First-principles data

- ordered Cs0.5Na0.5PbBr3 [R3], neutral V_{Na} defect, vs. pure elements, 40 atoms/cell: MACE-MPA-0 (machine-learned potential) ΔEf 2.91 eV